Computed values

| Crystal | Space group | System | Functional | Remark | Work function [eV] | experiment |
|---|---|---|---|---|---|---|
| TaWGe2Si2 | C2/m | (100) surface, 16.4 Å film | r2SCAN | - | 4.39 | - |
| TiTaC2 | R-3m | (11-20) surface, 4.6 Å film | PBE | - | 4.04 | - |
| tetragonal IrCoCdSi | P4mm, No. 99 | (110)-oriented surface, 8.0 Å thin film | PBEsol | - | 4.77 | - |
| FeNiS2 | - | 2D sheet | PBE | - | 4.70 | - |
| hcp Ni | P63/mmc, No. 194 | (0001)-oriented surface, 10.0 Å thin film | PBEsol | - | 5.23 | Ni (phase not stated): work function 5.15 eV (clean surface in vacuum) |
| hcp Ir | - | (10-10)-oriented surface, 11.9 Å thin film | r2SCAN+rVV10 | - | 5.60 | Ir (phase not stated): work function 5.4 eV (zero-temperature intercept of linear fit in T) |
| orthorhombic MnCoPdNi | Pmm2, No. 25 | (110)-oriented surface, 6.5 Å thin film | AM05 | - | 4.66 | - |
| orthorhombic CoFe | Cmmm, No. 65 | (010)-oriented surface, 6.0 Å thin film | PBEsol | - | 5.06 | - |
| TaSn2S5Te | - | 2D sheet | PBE | doubtful | 5.36 | - |
| dhcp Cu | - | (0001)-oriented surface, 4.2 Å thin film | PBE | - | 4.73 | Cu (Fm-3m): work function 4.6 eV (typical value) |
| trigonal La2PI2 | P-3m1, No. 164 | 2D sheet, number of layers: 2 | PBE+D3(BJ) | - | 4.30 | - |
| rhombohedral Si3C | R3m, No. 160 | (11-20)-oriented surface, 8.2 Å thin film | LDA | - | 4.84 | - |
| IrO2 | P42/mnm | (100) surface, 11.2 Å film | PBEsol | - | 6.06 | - |
| YGa2 | P6/mmm | (11-20) surface, 8.5 Å film | PBE | - | 4.28 | - |
| BiYO2Te | I4mm | (100) surface, 5.8 Å film | LDA | doubtful | 4.58 | - |
| CsCl-type MgPd | Pm-3m, No. 221 | (110)-oriented surface, 6.8 Å thin film | PBEsol | - | 3.88 | - |
| heazlewoodite (Ni3S2) | - | (0001)-oriented surface, 9.5 Å thin film | RPBE | - | 5.14 | - |
| V3B4 | Immm | (100) surface, 4.4 Å film | LDA | - | 4.97 | - |
| Al | Fm-3m | (001) surface, 4.0 Å film | PBE | - | 4.36 | work function 4.41 eV (fcc, (001) face) |
| TiSnS2Se2 | - | substitutional Bi impurity at the Sn site in a sheet, doped with 16.7% bismuth | LDA | - | 6.09 | - |
| ZrTiC2 | Pmmn | (010) surface, 9.1 Å film | PBEsol | - | 4.24 | - |
| orthorhombic ZrPtSi | Pnma, No. 62 | (001)-oriented surface, 7.5 Å thin film | PBEsol | - | 4.01 | - |
| trigonal Te | P3121, No. 152 | (0001)-oriented surface, 4.0 Å thin film | HSE06 | - | 4.43 | Te (A8, P3121): work function 4.76 eV (photoelectric) |
| Ti | - | film, in (001) orientation,, with a thickness of about 12 Å | r2SCAN | - | 4.04 | - |